Simulation summary

At the LDA level, ordered Sn0.5Ge0.5O (Pnma) shows a volume of 15 Å³ per atom.